Within r²SCAN on HSE06 geometries, F on O's site next to a vacancy of O in monoclinic ZrO2 (P21/c) (charge 0, spin 1/2, on the O site with 4 Zr at a mean 2.21 Å and the O site with 3 Zr at a mean 2.09 Å, about C1 symmetry, nucleus: Zr with 5 O at 2.11 to 2.23 Å and 1 F at 2.23 Å, with the most spin) (remark: not checked against measurements) is found to have a quadrupole coupling eQVzz/h of ⁹¹Zr of -41.6 MHz. a free-standing (001) slab of polar orthorhombic (Pca21) HfO2 with 6 cation layers (bulk P ∥ c, 1×2 cell, 2 × [OH⁻(ads) on the +P face, H⁺(ads) on the −P face] + 2 Al_Hf + 1 V_O per 52 Å² cell, central layers doped) was studied in r²SCAN on r²SCAN+rVV10 geometries (remark: not checked against measurements; the doped film is only metastable; sensitive to the arrangement of H; its sign can depend on which middle layer the dopants took), where its change on doping in the vacuum-level step (polarization's positive face minus polarization's negative face) equals -0.41 eV. Within CCSD(T) with measured sublimation enthalpies and rev-vdW-DF2's formation energy of the solid, the reaction RhH(PF3)4(g) + 2 SiH2I2(g) → RhSi(s) + SiI4(g) + 4 PF3(g) + 5/2 H2(g) is found to have a reaction enthalpy at 298 K of 0.04 eV. Within ωB97M-V/C-PCM//B3LYP-D4, the aqueous cleavage of the Si-H bond of Si(OSiH3)(SiH3)(OH)-H (a cluster model of silicon with oxygen) by water (neat H₂O, associative path, 3 added explicit H₂O) (remark: this method missed its lab check; the change with temperature is unreliable) is found to have a log10 of the Eyring rate per bond in s⁻¹ (80 °C, in pure water) of -2.9 and a log10 of the Eyring rate per bond in s⁻¹ (160 °C, in pure water) of -1.6. the dissociation of adsorbed NH3 into adsorbed NH2 and H on Br-precovered Mo(110) (3.6 Br atoms per nm²) (surface cell area 1.12 nm²) was studied in r²SCAN+rVV10//rev-vdW-DF2 (remark: the same calculation in rev-vdW-DF2 missed its lab check on clean surfaces' barriers; any barrier to entering the layer is left out), where its energy of the transition state relative to the gas-phase reactant equals -0.43 eV. Within r²SCAN on HSE06 geometries, chlorine substituting for carbon complexed with a missing carbon atom in 4H-SiC (4H polytype, charge +2, spin 1/2, on the quasi-cubic site of C and the quasi-cubic site of C, about C1 symmetry, nucleus: C with 4 Si at 1.87 to 2.04 Å, 3.41 Å from the atom with the most spin) (remark: in a test radical the isotropic part was over 25% off the all-electron value) is found to have an isotropic ¹³C hyperfine coupling a of 43.0 MHz and an axial ¹³C hyperfine coupling b (A∥ = a + 2b) of 4.32 MHz. Within CCSD(T)//ωB97X-D3(BJ), the gas-phase ion-pair formation e⁻ + InMe2(OSiH3) → InMe2⁺ + SiH3O⁻ + e⁻ (remark: not checked against measurements) is found to have a thermochemical threshold energy at 0 K of 7.01 eV. near-interface N_O in an a-HfO2/a-In3GaZn2O8 stack (6.4 Å deep in a-In3GaZn2O8, measured from interface 1) was studied in r2SCAN (remark: one site in one model; shallow levels aren't counted; includes a wider rearrangement of the stack), where its stable charge with the Fermi level at the VBM of amorphous In3GaZn2O8 equals 3 e and its stable charge with the Fermi level at the CBM of amorphous In3GaZn2O8 equals -1 e. the aqueous cleavage of the Hf-N bond of Hf(NH2)3-NHHf(NH2)3 (a cluster model of a nitrogen-rich nitride of Hf) by HF2⁻ (3 additional explicit waters, etchant concentration 1 mol/L, via initial coordination of the entering group to the metal) was studied in ωB97M-V/C-PCM//B3LYP-D4 (remark: this method missed its lab check; the change with temperature is unreliable; the metal has fewer neighbors than in many solids, so may react far more easily than its film; the metal may hold too few waters; ωB97M-V's barriers on metals are below measured ones; forms with a further bridge, which can be much lower, were left out), where its log10 of the Eyring rate per bond in s⁻¹ (80 °C, 1 mol/L of etchant) equals 2.8. Within r²SCAN+rVV10, the reaction MoCp2H2 → MoH(C5H5)2* + H* (MoCp2H2 = bis(cyclopentadienyl)dihydridomolybdenum) at a full inhibitor layer of bis(dimethylamino)dimethylsilane (bound by SiMe2(NMe2)2 → SiC4H12N* + C2H6N*; 1.3 per nm²), less one molecule per cell, on clean W(110) surface (1.48 nm² supercell) is found to have a reacting Mo-H distance at the transition state of 2.39 Å and a reacting H-W distance at the transition state of 1.82 Å. Within rev-vdW-DF2, cyclo[CH(O)CH2CH2CHCHCH2CH2CH](ads) on Rh(211) is found to have a net Bader charge on the adsorbate of -0.54 e, a work function change on adsorption (one adsorbate per 1.07 nm²) of -0.83 eV and a highest harmonic wavenumber of the adsorbate of 2997 cm-1. the reaction CH3C(C)CH2* + O* → CH3C(C)CH* + OH* on Ru(0001) was studied in RPBE//rev-vdW-DF2 (remark: not checked against measurements), where its reaction energy (each species adsorbed separately) equals 0.45 eV. Within r²SCAN+rVV10, the band of the O-H stretch of OH bonded to Si (one mode per cell) at the reacting site after the step O-H* + MoOCl4 → O-MoOCl3* + HCl on α-cristobalite SiO2(101) surface with 4.9 single silanol groups per nm² (cell area 1.6 nm²) (remark: the product may have lower forms) is found to have a mean length of the stretching bonds of 0.962 Å and a Cartesian force constant between the bond's two atoms (along the bond) of 49.7 eV/Å². Within HSE06 on r²SCAN geometries, an O atom (bonded to 2 In and 1 Ga; 2.66 Å from the defect) at an O vacancy holding one H (charge +1; as H on metal; the missing O was bonded to 2 In and 2 Ga; nearest metals Ga at 2.0 Å, In at 2.1 Å, Ga at 2.3 Å, In at 2.7 Å and Ga at 3.3 Å) in amorphous In-Ga oxide (In:Ga = 3:1) (remark: such values missed their lab check; a learned potential made the glass) is found to have a quadrupole coupling C_Q of ¹⁷O of 4.39 MHz. The reaction Hf* + Hacnac(g) → Hf(acnac)* + H* (on O) (acnac = 4-iminopent-2-en-2-olate) at a top Hf atom (originally bonded to 5 O) on bare amorphous HfO2 (1.19 nm² cell) was studied in HSE06-D3(BJ)//r²SCAN+rVV10 (remark: not checked against measurements; one patch of a glass that a learned potential made), where its reaction energy of the ligand's uptake equals -3.12 eV. An H atom (of a hydroxyl; nearest O at 1.005 and 1.58 Å; its O has In at 2.12 Å (which has 6 O), Zn at 2.15 Å (5 O), In at 2.34 Å (6 O)) at interstitial H (charge +1; as a hydroxyl; nearest metals In at 2.5 Å, In at 2.7 Å, In at 2.8 Å, Zn at 2.8 Å and In at 2.9 Å) in amorphous In-Ga-Zn oxide (In:Ga:Zn = 2:1:2) was studied in r2SCAN (remark: such values missed their lab check, which had only other elements; a learned potential made the glass; includes a lasting rearrangement of the glass), where its quadrupole coupling C_Q of ²H equals 0.178 MHz and its field-gradient asymmetry η equals 0.04.